formula  case  functional  remark  absolute Seebeck coefficient S(T = 600 K) at doping level N = 1e+18 cm⁻³ [uV/K]  absolute Seebeck coefficient S(T = 600 K) at doping level N = 1e+19 cm⁻³ [uV/K]  absolute Seebeck coefficient S(T = 600 K) at doping level N = 1e+20 cm⁻³ [uV/K]  absolute Seebeck coefficient S(T = 600 K) at doping level N = 1e+21 cm⁻³ [uV/K]
β-iron tetraphosphide  valence-band holes  r2SCAN+SOC  The undoped crystal's own electrons and holes change the coefficient by 10 μV/K or more up to 10¹⁸ per cm³ at 900 K, and the second set's often at heavier doping and lower temperature too. Those values hang on the gap, and on giving electrons and holes the same relaxation time. r2SCAN usually makes a gap too narrow  688  490  294  112